formula & space group & theory & real permittivity ε′ at 633 nm & Im(ε) at 633 nm \\
\hline
rhombohedral vanadium rhodium carbide (V$_2$RhC) & R$\bar{3}$m, no. 166 & r2SCAN meta-GGA & -7.1 & 27 \\
hexagonal Zr$_5$CAs$_3$ & P6$_3$/mcm, no. 193 & r2SCAN meta-GGA & 0.16 & 22 \\